DFT results

Cu3TaTe2S2 (Cmm2)
functional: HSEsol
volume per atom: 23.2 Å^3/atom

NbMoB2 (Amm2), spin-orbit: if heavy
functional: anisotropic Eliashberg theory in r²SCAN
anisotropic Eliashberg Tc with the r2SCAN functional (incl. SOC correction, if any): 3.8 K

NaSrTa2O6F (Imma)
functional: Boltzmann equation in the hybrid HSE06
HSE06 mean relative line width of the phonon modes at 300 K from the Peierls-Boltzmann equation: 10.43 %

Cs2K2Cd3O5 (P-1), (20-1) surface plane
functional: r2SCAN meta-GGA
surface energy γ: 0.46 J m-2

CaNi3 (R-3m)
functional: r²SCAN+rVV10
crystallographic density Dx: 6.41 g/cm^3
formation energy with respect to competing phases: -4 meV atom⁻¹
atomisation energy per atom: 4.34 eV per atom
DOS(EF): 0.67 per eV per atom

La2InTe (Cmcm)
functional: fully quasi-harmonic phonons in HSE06 (with r²SCAN's k-mesh correction)
full-QHA orientation-averaged linear expansion coefficient αL at 300 K with the HSE06 hybrid functional: 12.4 ppm/°C

SrGeTeO6 (P312), (0001) surface plane
functional: DFT (PBEsol)
E_vac − E_VBM: 4.43 eV

Cs2NaSbCl6 double perovskite (Fm-3m), (210) surface plane
functional: r²SCAN+rVV10
surface energy γ: 0.28 J m-2

BiTiO4 (P-1)
functional: r2SCAN meta-GGA
crystallographic density Dx: 7.28 g/cm^3
formation energy with respect to competing phases: 46 meV atom⁻¹
atomisation energy per atom: 5.24 eV per atom

PrCr2Si2C (P4/mmm)
functional: r2SCAN meta-GGA
E_form: -0.41 eV per atom

Zn2SiS4 (I-4)
functional: HSE06 hybrid DFT
computed Eg^dir: 3.96 eV
crystallographic density Dx: 3.35 g/cm^3
formation energy with respect to competing phases: 42 meV atom⁻¹

ZnSc2O4 spinel
functional: r²SCAN+rVV10
E_form: -3.23 eV per atom

Sr2CuGeSi2 (Fmmm)
functional: r2SCAN meta-GGA
intraband plasma energy at the r2SCAN level: 1.73 eV
line resistivity at 8 nm linewidth and 300 K (square cross-section, r2SCAN): 89.4 μΩ·cm
electrical resistivity due to phonon scattering at 77 K, calculated with Ziman's formula and the r2SCAN functional: 6.32 μΩ·cm
Drude mean free time of electrons at 300 K from the r2SCAN functional: 35.5 fs
temperature coefficient of the phonon-limited resistivity at 300 K: 0.377 % per K
ratio of the largest to the smallest principal resistivity calculated with r2SCAN: 2.81

LaRh6Ge4 (P-6m2)
functional: r2SCAN meta-GGA
crystallographic density Dx: 10.04 g/cm^3
formation energy with respect to competing phases: -41 meV atom⁻¹
atomisation energy per atom: 5.52 eV per atom
DOS(EF): 0.34 per eV per atom

Er2Mo2Si2C (C2/m)
functional: r2SCAN meta-GGA
ρ(300 K): 41.1 μΩ·cm

Ca6SeS5 (C2/m)
functional: Boltzmann equation in the hybrid HSE06
highest-to-lowest directional ratio of lattice thermal conductivity κl at 300 K obtained by solving the BTE with HSE06: 1.09
smallest principal value of the HSE06 BTE lattice thermal conductivity tensor at 300 K: 9.18 W/m-K
HSE06 mean relative line width of the phonon modes at 300 K from the Peierls-Boltzmann equation: 0.78 %
Tr(κph)/3 at 300 K at the HSE06 level: 9.48 W/m-K